Computed values

r2SCAN meta-GGA gives ThNi5 (P6/mmm) a width of the photon-energy range with hyperbolic dispersion of 0.00 eV and a mean ε2 over 800–2500 nm (interband only, no Drude term) of 48.

r2SCAN meta-GGA predicts that KH₃F₄ (No. 167) has an effective mass of electrons of 0.59 mₑ.

HSE06 hybrid DFT predicts that AlPrO₃ (No. 167) (remark: 4f levels left out) has a calculated E_g (direct) of 5.51 eV.

r2SCAN meta-GGA predicts that Au₃Ag₂Ba₃ (No. 63) has a Ba 5p electron count per atom (filled states) of 6.0, a normalized first moment of the occupied Ba 5p projected density of states about E_F of -14.18 eV, an Ag 4d electron count per atom (filled states) of 9.9, a normalized first moment of the occupied Ag 4d projected density of states about E_F of -4.98 eV, an Au 5d electron count per atom (filled states) of 9.8 and a normalized first moment of the occupied Au 5d projected density of states about E_F of -4.43 eV.

r2SCAN shifted to the HSE06 gap gives PaCa₂P₃ (No. 12) a refractive index at 589 nm normal to the ab plane of 4.04, a refractive index along the a axis at 589 nm of 4.62 and a refractive index n_b at 589 nm of 4.69.

r2SCAN meta-GGA gives MgTe₂O₅ (No. 60) a bulk elastic modulus of 65 GPa.

r2SCAN+rVV10 predicts that PaPm₃Cs₃S₈ (No. 166) has a total magnetization excluding 4f moments of 1 μB per formula unit and a magnetisation excluding the 4f contribution of 0.024 T.

r2SCAN meta-GGA gives MnMoVTi (No. 216) a density of states at the Fermi energy of 0.94 per eV per atom.